{"formula": "Cs2PdTe2", "sg": "Immm", "xc": "PBEsol", "min. optical phonon freq. at Γ (imag. as negative) [cm^-1]": 36.42, "relative permittivity εr (electronic contribution, averaged over directions)": 7.523, "isotropically averaged refractive index n(λ → ∞)": 2.743}